Simulation summary

C24H24CuN6O14S2 in P-1 by r²SCAN+rVV10 -> mean net atomic charge of N from Bader analysis -0.98 e, mean net atomic charge of H from Bader analysis 0.35 e, mean net atomic charge of Cu from Bader analysis 1.18 e, mean net atomic charge of C from Bader analysis 0.55 e, mean net atomic charge of O from Bader analysis -1.24 e, mean net atomic charge of S from Bader analysis 0.26 e
full-Heusler ScPd2Sn by r2SCAN meta-GGA -> compression modulus 137 GPa
YPd4Ga8 in I4/mmm, no. 139 by r2SCAN meta-GGA -> ΔEf -0.6 eV/atom
Heusler LuNi2Sn by r2SCAN meta-GGA -> Lu 5d partial density of states at the Fermi level per eV per Lu atom 0.44, Lu 4f partial density of states at the Fermi level per eV per Lu atom 0.002, Ni 3d partial density of states at the Fermi level per eV per Ni atom 0.68, Sn 5s partial density of states at the Fermi level per eV per Sn atom 0.024, Sn 5p partial density of states at the Fermi level per eV per Sn atom 0.37
SrLaPdAg in Amm2, no. 38 by r2SCAN meta-GGA -> interband contribution to ε2 at 3 eV 7.9, interband contribution to ε2 at 5 eV 3.9
MgIn3Sn4 in P4/mmm by r2SCAN meta-GGA -> Mg-site Vzz -0.01 ×10²¹ V/m²
BaGa in R-3m, no. 166 by r²SCAN+rVV10 -> calculated energy band gap 0.0 eV
Ca2PuO6 in Pnnm by r²SCAN shifted to the HSE06 gap -> refractive index na at 589 nm 2.07, refractive index for 589 nm light polarised parallel to the b-axis 2.20, refractive index n in the crystallographic c direction at λ = 589 nm 2.20
Sr6Te3SeS2 in C2/m, no. 12 by r²SCAN+rVV10 -> elastic constant C44 36.5 GPa, elastic constant C55 36.5 GPa, elastic constant C66 27.5 GPa, elastic constant C15 -10.4 GPa, elastic constant C25 10.4 GPa, elastic constant C35 0.0 GPa
C12H6O4S4 in P21/c by r²SCAN+rVV10 -> volume per atom 12 Å³/atom
SrPt4Sn in F-43m, no. 216 by r2SCAN meta-GGA -> N(EF) 0.55 per eV per atom
Sr2Pd4AuSn3 in P-4m2, no. 115 by r2SCAN meta-GGA -> optical dielectric constant (real part, 633 nm) -8.3, imaginary permittivity ε″ at 633 nm 8.6